First-principles data

Formula	Case	Theory	Remark	Shortest bond from adsorbate C to surface Rh [Å]	Shortest bond from adsorbate I to surface Rh [Å]	Longest C-H bond length within the adsorbate [Å]	C-C bond length within the adsorbate [Å]	C-I bond length within the adsorbate [Å]
CH3CHI on F/Rh(111) at an F precoverage of 9.9 atoms/nm²	cell cross-section 1.01 nm^2	rev-vdW-DF2	an adsorbed state may be short-lived	2.07	2.69	1.11	1.49	2.25